SrPbZrTiO6 in P4mm, under uniaxial strain of -1.5% in the [001] direction by DFT (PBEsol) => strain energy Es 1.260 meV per atom, uniaxial stress (+ tensile, − compressive) -1.954 GPa
bismuth titanate (Bi4Ti3O12) in C2/m, biaxially strained by -0.8% in the (001) plane by PET-OMat-S (machine-learned potential) => strain energy Es 0.901 meV per atom, ⟨σ∥⟩ (tension positive) -1.390 GPa
Zr2GeSiO8 in I-4, under uniaxial strain of +1.2% in the [110] direction by MACE-MPA-0+D3(BJ) (machine-learned potential) => strain energy Es 1.260 meV per atom, uniaxial stress (+ tensile, − compressive) 3.215 GPa
Bi2Sb2Se3Te3 in Pm, -0.5% biaxial strain in the (001) plane by PBE+D3(BJ) => strain energy Es 0.344 meV per atom, ⟨σ∥⟩ (tension positive) -0.359 GPa
ZrSi3O8 in P-4m2, (001)-plane biaxial strain: +3%, cell clamped out of plane by DFT (PBEsol) => strain energy Es 25.97 meV per atom, ⟨σ∥⟩ (tension positive) 6.816 GPa
27R-silicon carbide, under uniaxial strain of +1.5% in the [0001] direction by MEAM (force field) => strain energy Es 3.794 meV per atom, uniaxial stress (+ tensile, − compressive) 7.672 GPa
InGaAsSb in Pm, applied [100]–[010] shear of +4.5% by MS2 => strain energy Es 5.203 meV per atom, shearing stress (τ) 1.340 GPa
rutile magnesium fluoride, under uniaxial strain of -4.5% in the [100] direction by WC => strain energy Es 2.827 meV per atom, uniaxial stress (+ tensile, − compressive) -1.883 GPa
CsAuBr2Cl in Cm, applied [100]–[010] shear of +2.25% by MACE-MPA-0 (machine-learned potential) => strain energy Es 0.084 meV per atom, shearing stress (τ) 0.044 GPa
layered perovskite strontium pyroniobate in Cmc21, biaxially strained by -1.5% in the (100) plane by r2SCAN meta-GGA => strain energy Es 3.660 meV per atom, ⟨σ∥⟩ (tension positive) -2.589 GPa
Hg6ZnSeTe6 in R3m, (0001)-plane biaxial strain: +2%, cell clamped out of plane by DFT (PBE) => strain energy Es 6.742 meV per atom, ⟨σ∥⟩ (tension positive) 1.514 GPa
Ga5P3As2 in R3m, -1.5% uniaxial strain along [1-100] by GFN1-xTB (tight binding) => strain energy Es 1.514 meV per atom, uniaxial stress (+ tensile, − compressive) -1.409 GPa
Cu2InAlSe4 in I-4, under uniaxial strain of -3% in the [100] direction by DFT (PBEsol) => strain energy Es 2.790 meV per atom, uniaxial stress (+ tensile, − compressive) -1.251 GPa
CoPt2NiSi4 in Pm, uniaxial ε_[001] = -3%, ε⊥ = 0 by MACE-MPA-0 (machine-learned potential) => strain energy Es 10.72 meV per atom, uniaxial stress (+ tensile, − compressive) -8.802 GPa
GeSiO4 in I-4, -3% biaxial strain in the (001) plane, other dimensions held by rSCAN (remark: doubtful: it includes the strain energy of another functional's geometry) => strain energy Es 5.729 meV per atom
Ca3MgF8 in Cmmm, (010)-plane biaxial strain: -3%, cell clamped out of plane by DFT (PBE) => strain energy Es 18.01 meV per atom, ⟨σ∥⟩ (tension positive) -7.192 GPa